According to DFT-LDA, Cu2MoSe4 [I-42m] has a bulk modulus B_0 of 34 GPa.
According to r2SCAN meta-GGA, In₂Cu₂BiSb [P4̄m2] (1 GPa) has a V/N of 22.6 Å^3/atom.
At the PET-OMat-S (machine-learned potential) level, SrCoAl₂ [P2₁/m] shows a bulk modulus B_0 of 50 GPa.
According to WC, FeCuAl [P4/nmm] (spins parallel) has a total magnetic moment per atom of 0.65 μB/atom.
At the r2SCAN meta-GGA level, wurtzite indium monoantimonide (under +2.25% shear between [112̄0] and [0001]) shows a strain energy of 0.929 meV/atom and a shear stress σ_s of 0.384 GPa.
According to r2SCAN meta-GGA, TaRu₂RhAl₂ [P4mm] has a N(E) within ~0.2 eV of E_F of 0.426 states/eV per atom.
At the r2SCAN meta-GGA level, Hf₂WSi₃C₆ [P3m1] shows a N(E) within ~0.4 eV of E_F of 0.184 states/eV per atom.
At the r2SCAN meta-GGA level, RbCaH3 [Pm-3m] (+0.8% biaxial strain in the (001) plane) (remark: doubtful) shows a harmonic average of the effective mass of holes over crystal directions of 1.693 m_e.
According to HSE06 hybrid DFT, SrPtIn [Pnma] (remark: doubtful: it includes the strain energy of another functional's geometry) has a heat of formation of -0.86 eV atom⁻¹.
According to SCAN, W₂Pt₂S₃Se₅ [Pm] (remark: doubtful: it includes the strain energy of another functional's geometry) has a heat of formation of -0.46 eV atom⁻¹.
According to r2SCAN meta-GGA, SrCa₃Zn₂N₂As₂ [Pm] has a CBM effective mass of 0.74 m_e.
At the AM05 level, SrLa₂SnO₆ [R3] (R3 atomic arrangement with 40% mixed pairs) (remark: doubtful: it includes the strain energy of another functional's geometry) shows an E_rel (reference: R3 ordering, 71% unlike pairs) of 10.15 meV/atom.
At the optB88-vdW level, W₂ReS₆ [P6̄m2] shows a N(E) within ~0.2 eV of E_F of 0.418 states/eV per atom.
At the r2SCAN meta-GGA level, Co₆PtNi₅ [Immm] shows an a-axis length of 3.489 angstrom, a b of 7.308 angstrom, a cell parameter along the c axis of 10.47 angstrom, a ρ of 10.48 g cm⁻³ and a mean NN distance of 2.443 angstrom.
According to HSE06 hybrid DFT, UAsSe [P4/nmm] has a calculated energy band gap of 0.00 eV. Experimentally, it has a band gap of 0 eV (PbFCl type, metallic, no gap).
At the GW (G₀W₀@r2SCAN) level, LiNbRuSi [F4̄3m] shows a calculated energy band gap of 0.45 eV.